Simulation summary

Q: What does r2SCAN on r2SCAN+rVV10 geometries give for an F atom (bonded to C; one of 2 alike) of intact adsorbed CF2 on pristine CoSi$_{2}$(111) terminated by a complete Si–Co–Si triple layer (coverage 0.91 per nm²) (remark: at best metastable, as a reacted form is lower)?
A: The Q$_{Bader}$ of F (ground state) is -0.67 e, the final-state partial charge on F from Bader analysis, including the charge of the core hole is 0.01 e and the adsorbate Bader electron gain in the core-hole state (overstates charge transfer) is 0.65.

Task: estimate the DFT-PBEsol result for interstitial F at the (10 $\bar{6}$ $\bar{4}$ 1)/(8 $\bar{6}$ $\bar{2}$ $\bar{9}$) asymmetric grain boundary (70°) of hcp Ru (site ranked 3 of 79 from the most stable by a learned potential, 0.99 solute atoms per nm²) (remark: not checked against measurements).
Answer: ΔE$_{seg}$ (reference: solute at its most stable site in bulk Ru, negative = favourable) -2.82 eV

Task: estimate the CCSD(T)//ωB97X-D3(BJ) result for the gas-phase ion-pair formation e⁻ + TiF2(NMe2) → TiF2⁺ + NMe2⁻ + e⁻ (remark: not checked against measurements).
Answer: 0 K thermochemical limit for the reaction 11.28 eV

Task: estimate the ωB97M-V//r2SCAN+rVV10 result for the reaction O-H* + Ru(tmm)(CO)3 → O-Ru(CO)3(tmm·H)* (Ru(tmm)(CO)3 = tricarbonyl(trimethylenemethane)ruthenium) at a full inhibitor layer of tris(dimethylamino)(methyl)silane (bound by SiMe(NMe2)3 + H* → SiC5H15N2* + C2H7N; 1.4 per nm²) on OH-terminated amorphous SiO$_{2}$ (4.1 OH nm⁻²) (1.45 nm² cell) (remark: not checked against measurements; one patch of a glass that a learned potential made; the slab has a lower form).
Answer: adsorbed-product state energy with respect to the isolated reactants -0.43 eV

Q: What does HISS give for C in an interstitial position in monoclinic HfO$_{2}$ (P2$_{1}$/c, No. 14) (net spin 0 μB at charge +2 and 1 μB at charge +1) (remark: such barriers missed their lab check, and real ones can be far lower)?
A: The Marcus activation energy for electron capture by the defect in charge state +2 is 0.10 eV.

Q: What does DFT (r2SCAN) give for N_O in amorphous In-Ga-Zn-O (In:Ga:Zn = 1:1:2) (at an O site originally bonded to Ga at 1.79 Å, Ga at 1.85 Å, Zn at 1.94 Å) (remark: a learned potential made the glass; not checked against measurements, and a related check on crystals missed; the RPA puts such levels lower in energy; one site in one model)?
A: The E$_{c}$ − ε(-1/+1) is 0.67 eV.

Task: estimate the r2SCAN+rVV10 result for one tin atom on a suspended hexagonal BN single layer with one nitrogen monovacancy (where it lands from above).
Answer: Q$_{B}$(Sn) 0.25 e, local magnetic moment on the Sn atom from Hirshfeld partitioning 0.43 Bohr magnetons, net spin moment 1 Bohr magnetons and shortest Sn–B interatomic distance 2.28 Å

Task: estimate the DFT (r2SCAN) result for a Ga atom (neighbours O at 1.83, 1.83, 1.85 and 1.88 Å; nearest metal Zn at 3.06 Å; 3.59 Å from the defect) at interstitial H (charge 0; as H on metal; nearest metals Zn at 1.7 Å, Zn at 1.8 Å, Ga at 3.1 Å, Zn at 3.4 Å and Ga at 3.6 Å) in a-InGaZnO$_{4}$ at a low density of 5.53 g/cm³ (remark: a learned potential made the glass; the structure isn't a minimum in HSE06; this form is never the stable one in HSE06).
Answer: s contribution to the local spin moment in the PAW sphere -0.003 electrons, p component of the local spin magnetization in the PAW sphere -0.004 electrons and local d spin magnetization in the PAW sphere 0.002 electrons